{"compound": "MgGa12", "space_group": "Im-3", "method": "DFT-PBEsol", "lattice constant a [Å]": 7.744}